DFT results

Formula  Space group  System  Method  Remark  Result
YAG (YAG)  Ia-3d  Sc substituting for Y  r2SCAN  -  unpaired electrons (charge +1) 1; unpaired electrons (charge 0) 0.0; unpaired electrons (charge -1) 1; local moment on the Sc atom (charge -1, in its PAW sphere) 0.51 μB
In-doped MgZnO2 (Pmc2₁), 6.25% In_Mg, 1.3×10²¹ cm⁻³  -  non-SOC calculation, ordered alloy host at its undoped r2SCAN lattice constants, periodic neutral impurity array  HSE06 on r²SCAN geometries  this method missed its lab check  optical effective mass of the electrons 0.509 m_e; unscreened plasma energy 1.89 eV